Simulation summary

r²SCAN predicts that La2Pd3Zn4Al [P-4m2] (remark: metallic, and in good metals electrons carry most of the heat) has a ratio of bulk to shear moduli (K/G) of 4.80, a vl of 3.95 km/s, a transverse elastic wave velocity vt of 1.60 km/s, a mean sound velocity vm of 1.81 km/s, a Debye temperature TD of 200 K and a κph,min of 0.55 W/m·K.